| compound | symmetry | system | method | remark | result |
|---|---|---|---|---|---|
| gaseous Hf(EtCp)⁻ | - | triplet, anion of: (ethylcyclopentadienyl)hafnium | B2GP-PLYP-D3(BJ)//ωB97X-D3(BJ) | a ground state's spin is unsure; spin-contaminated | singlet–triplet electronic energy gap (ES − ET) 0.03 eV |
| isolated B⁰–Pb⁰ atom pair | - | lowest state found, referenced to the free atoms | scalar-relativistic ωB97M-V | not checked against measurements; lacks spin-orbit coupling, which matters here | two-body interaction energy at 1.4 Å separation 9.124 eV; two-body interaction energy at 1.5 Å separation 5.201 eV; two-body interaction energy at 1.6 Å separation 2.582 eV; two-body interaction energy at 1.8 Å separation -0.403 eV; two-body interaction energy at 2 Å separation -1.842 eV |
| third intermediate in the aqueous cleavage of the Si-O bond of Si(OH)2F-OSiH3 (a cluster model of SiO2) by water (helped by acetic acid) | - | 3 further explicit waters, etchant at 1 mol/L, associative path; at this point: adduct | B3LYP-D4/C-PCM | - | Si–O distance to the leaving group 1.888 angstrom |
| SiMe3(OH) adsorbed on hydroxylated anatase TiO2(001), with 4.7 terminal OH per nm² | - | associative (non-dissociative) adsorption at 0.78 nm⁻² | RPBE-D3//r2SCAN+rVV10 | not checked against measurements; the real surface's reconstruction is left out | adsorption energy E_ads (negative = exothermic) -0.95 eV |
| the gas-phase ligand exchange MoO2Br2 + Zn(C2H5)2 → MoO2(C2H5)Br + Zn(C2H5)Br | - | - | PBE0-D3(BJ)//ωB97X-D3(BJ) | not checked against measurements | ΔrH(298 K) -62.6 kJ/mol |
| isolated Al⁰–Y⁰ atom pair | - | lowest state found, referenced to the free atoms | scalar-relativistic ωB97M-V | not checked against measurements | two-body interaction energy at 0.2 Å separation 9531.7 eV; two-body interaction energy at 0.25 Å separation 5896.0 eV; two-body interaction energy at 0.3 Å separation 3839.6 eV; two-body interaction energy at 0.35 Å separation 2631.4 eV; two-body interaction energy at 0.4 Å separation 1887.2 eV; two-body interaction energy at 0.45 Å separation 1397.7 eV |
| one adsorbed aluminum atom on a dimerized Si(100)-(2×1) surface whose dimer atoms each carry a single hydrogen atom | - | - | rev-vdW-DF2 | the same calculation in r2SCAN+rVV10 missed its lab check on barriers | surface migration energy by the hopping mechanism, easiest direction 0.089 eV; hopping diffusion barrier along the second easiest direction 0.296 eV |
| amorphous oxide with a metal composition of In:Ga:Zn = 4:2:3 | - | O atom (bonded to 2 In and 2 Zn; 3.33 Å from the defect) at an O vacancy (charge 0; the missing O was bonded to 2 In and 2 Zn; nearest metals In at 1.7 Å, In at 2.2 Å, Zn at 2.2 Å, Zn at 2.6 Å and In at 3.4 Å) | r2SCAN | not checked against measurements; a learned potential made the glass; with the core hole its sign may differ | initial-state contribution to the O 1s binding energy shift from the average over O atoms in the defect-free film -0.09 eV; O 1s binding energy shift in the initial-state approximation, relative to the same atom without the defect -0.03 eV |
| InGaZnO4 (indium gallium zinc oxide) | P2/m | fluorine interstitial paired with a tungsten dopant on an indium site, Ga and Zn ordered in rows, charge +2, on the In site with 6 O at 2.17 to 2.23 Å, atom: O with 1 W at 1.75 Å, 1 Zn at 2.08 Å and 1 F at 2.24 Å, 1.8 Å from the defect | HSE06 ΔSCF on r2SCAN geometries | such values missed their lab check | O 1s core-level shift relative to the same site in the perfect crystal 1.33 eV; O 1s BE shift referenced to the mean over O sites in the pristine host 1.09 eV |
| Al3Zr | I4/mmm | jump of one host Al atom into a neighboring Al vacancy, 2.93 Å jump with fractional vector -0.5, 0, 0.12, from the 4d Al site to the 4e Al site, D023 structure | PBEsol + a wind-force scattering model | the same calculation in r2SCAN missed its lab check; the scattering model may not suit this case; its sign is often wrong in transition metals | wind effective charge–resistivity product K for current along the hop direction (negative if the atom is pushed with the electrons) -65 μΩ·cm |
| decomposition of *COH to *OH and *C over PtSi(011) with Si termination (axis convention b < a < c) | - | - | optB88-vdW//rev-vdW-DF2 | not checked against measurements; the surface itself rearranges | reaction energy with each species adsorbed separately -0.63 eV |
| hydroxylated m-ZrO2(-111) slab carrying 4.5 bridging OH per nm² | - | HfCl4 adsorbed on a full inhibitor layer of acetylacetone (enol) (bound by Hacac + OH* → C5H7O2* + H2O; 3.0 per nm²), at a gas pressure of 10 Pa, in a 1.33 nm² simulation cell | transition-state theory on r2SCAN+rVV10 | not checked against measurements; the adsorbed precursor has a lower state, perhaps behind a barrier; with estimated vibrations | log₁₀ of the equilibrium fractional surface coverage of the undissociated molecule at 250 °C, reactions excluded -9.9 |
| SrCu2Ga | R-3m | (11-20) top surface, current in that plane and perpendicular to [1-10-1], single crystal with fully diffuse surfaces | r2SCAN + a Boltzmann size-effect model | not checked against measurements; its bulk resistivity comes from a calculation that missed its lab check | thin-film resistivity at 295 K and 5 nm thickness 44.1 μΩ·cm; thin-film resistivity at 295 K and 10 nm thickness 33.6 μΩ·cm; thin-film resistivity at 295 K and 20 nm thickness 27.9 μΩ·cm |
| SiC (carborundum) | P6_3mc | primary knock-on carbon atom, polytype 4H, site: one of the inequivalent positions, coordination: 4 Si, cell: 192 atoms at 0 K, recoil direction: [0.59 -1 0.41 -0.04], angle to bonded-neighbor direction: 34°, impact parameter: 0.4 Å to C lying 3.0 Å ahead, recoil energy: 29.7 eV, one run | r2SCAN | not checked against measurements | total formation energy of the relaxed residual defects 11.96 eV |
| ligand substitution in aqueous medium ([Hf(OH)4(H2O)2] + H⁺ + HSO4⁻ ⇄ [Hf(SO4)(OH)2(H2O)3] + H2O) | - | ligand, in any protonation state: sulfate | LC-ωPBE-D3(BJ)/SMD//B3LYP-D4 with no outer waters and a literature proton hydration energy | not checked against measurements, and ωB97M-V/SMD's mean absolute error on binding constants is 8.1 log units | log_10 K (25 °C) 12.5 |
| N_O defect in a-In-Ga-Zn-O with a cation ratio of In:Ga:Zn = 4:1:1 | - | on O site, pre-defect bond distances 1.98 Å to Ga and 2.11/2.23/2.43 Å to In, EC − EF = 0, w.r.t. ½N2 and ½O2 | HSE06 | a learned potential made the glass; not checked against measurements, and a related check on crystals missed; a single hole may be bound too weakly; one site in one model | defect formation energy, q = 0 5.11 eV |
| surface reaction HCOOH_ads → CHOH_ads + O_ads on single-crystal Ni(111) | - | - | RPBE//rev-vdW-DF2 | not checked against measurements | reaction energy with each species adsorbed separately 0.46 eV |
| a-GaZnO (Ga:Zn = 1:1) | - | 19 non-hydroxyl O atoms (those within 4 Å of the defect) at an O vacancy holding two H (charge +2; as one H on metal and a hydroxyl; the missing O was bonded to 2 Ga and 2 Zn; nearest metals Ga at 1.8 Å, Zn at 2.6 Å, Zn at 2.9 Å, Ga at 3.0 Å and Zn at 3.1 Å) | r2SCAN | not checked against measurements; a learned potential made the glass; without the cell's charged background, about 0.2 eV higher per unit of positive charge | mean initial-state ΔEB(O 1s) relative to the same atoms with no defect 0.12 eV |
| vitreous MgSiO3 | - | reaction Si-O + H2O → Si-OH + H-O of one molecule with one Si-O bond, one 1.71 Å bond screened for low product energy, nearest neighbours 4 O for the attacked Si and 2 Si plus 1 Mg for the leaving O, whose remaining bonds lie 112° and 112° from this one | PBE0-D3(BJ) on r2SCAN+rVV10 geometries | barely checked against measurements; a learned potential made the glass; other bonds change too; probably about 0.2 eV too low, to judge by coupled cluster on molecules; the search is unsure in glasses with a metal; includes the molecule's move from another atom, where it may react more easily | activation energy relative to the molecule's lowest-energy state next to the bond 2.53 eV |
| single Rh adatom on bare wurtzite ZnO(10-10) | - | - | PBEsol | the same calculation in r2SCAN+rVV10 missed its lab check on metal adatoms | Ead, free-atom reference (negative for exothermic adsorption) -2.754 eV |
| InCl2(OSiH3) → InCl(OSiH3) + Cl (gas phase) | - | - | B2GP-PLYP-D3(BJ)//ωB97X-D3(BJ) | not checked against measurements | BDE at 0 K 3.62 eV |
| β-Si3N4(0001) with 6.0 NH2 and 6.0 NH per nm² | - | etch step (*N)2(*NH)ZrF + HF(g) + H2O(g) → (*N)2ZrF2···*NH2 + H2O(g) (HF adding across the Zr-N back bond (to *NH), with H2O as the proton's relay; Zr in place of the reacting Si atom; the site also has a dative bond to *NH), 1.50 nm² cell | rev-vdW-DF2//r2SCAN+rVV10 | not checked against measurements | coadsorption energy E_coads of both reactant molecules (negative = bound) -1.19 eV; overall reaction energy (isolated reactants to isolated products) -1.57 eV; reaction energy from separated reactants to adsorbed products -1.84 eV; desorption energy of the gas-phase product 0.27 eV |
| anion-substituted WZ ZnO ([Se] = 2.08% of anions) | - | Zn48O47Se cell at its equilibrium lattice parameters | LDA | not checked against measurements | ε⊥^S (static, E ⊥ c) 9.62; clamped static relative permittivity along the c axis 10.40 |
| all-amorphous Al2O3-on-InGaZn4O7 stack | - | In atom (bonded to 6 O at 2.13 to 2.32 Å; 0.7 Å into the amorphous InGaZn4O7 from the interface) in a stack | HSE06 | one small model of the interface | IAO atomic charge of indium in the electronic ground state 1.25 e |
| gas-phase ion-pair formation e⁻ + Si2H5(NiPr2) → SiH3SiH2NCH(CH3)2⁺ (rearranged) + iPr⁻ + e⁻ | - | parent molecule: (diisopropylamino)disilane | PBE0-D3(BJ)//ωB97X-D3(BJ) | not checked against measurements | 0 K thermochemical limit for the reaction 8.29 eV |
| the gas-phase dissociative electron attachment e⁻ + SiH3(OPh) → SiH3⁻ + OPh | - | - | B2GP-PLYP-D3(BJ)//ωB97X-D3(BJ) | not checked against measurements; spin-contaminated | 0 K thermochemical limit for the reaction 2.87 eV |
| gaseous benzotriazole⁺ | - | doublet, cation of: benzotriazole | ωB97X-D3(BJ) | - | minimum Hirshfeld charge on a single CH group 0.10 e; max. signed Hirshfeld charge on one CH group 0.19 e; algebraically smallest Hirshfeld (stockholder) charge on an individual C atom not attached to H 0.05 e; most positive Hirshfeld partial charge on any carbon atom not bound to hydrogen 0.11 e; Hirshfeld fragment charge q(NH) 0.25 e; algebraically smallest Hirshfeld (stockholder) charge on an individual N atom not attached to H -0.04 e |
| the gas-phase dissociative ionization e⁻ + NbMe3 → NbMe2 + CH3⁺ + 2 e⁻ | - | - | PBE0-D3(BJ)//ωB97X-D3(BJ) | not checked against measurements | 0 K thermochemical limit for the reaction 12.71 eV |
| a-SiO2 with 4.1 OH/nm² | - | etch step (*O)2SiF(OH) + HF(g) + NH3(g) → (*O)SiF2(OH) + *OH + NH3(g) (HF breaking the Si-O back bond, with NH3 as the proton's relay), site with one Si atom initially bonded to one F (1.59 Å) and three O (1.59, 1.61, 1.63 Å), 1.45 nm² surface cell | RPBE//r2SCAN+rVV10 | r2SCAN+rVV10 missed its lab check on barriers; a better way to the gas may need less; one patch of a glass that a learned potential made; one site of one small amorphous model; the reference surface relaxed to a lower form; the surface is metastable, as it has a lower form | overall energy barrier, desorption included (largest energy rise from any state to any later state) 0.76 eV |
| Ta2Se3 | P2_1/m | at the r2SCAN equilibrium geometry, lattice constants ordered b < a < c | r2SCAN | - | average carrier speed at the Fermi level 3.25 ×10⁵ m/s |
| MoSi2 | I4/mmm | dissolved Al, rich limits set by the pure elements or spontaneous vacancies, ignoring other compounds | optB86b-vdW on r2SCAN geometries | not checked against measurements; may not be converged with the cell's size; this route is in doubt | activation energy for interstitial diffusion at equilibrium under Mo-rich conditions, referenced to the most stable site 6.35 eV; activation energy for interstitial diffusion at equilibrium under Si-rich conditions, referenced to the most stable site 5.66 eV |
| gaseous Os(OH)2⁻ | - | quartet, anion of: dihydroxoosmium | PBE0-D3(BJ)//ωB97X-D3(BJ) | the doublet is spin-contaminated, so the true gap may differ much | change in electronic energy from quartet to doublet 0.43 eV |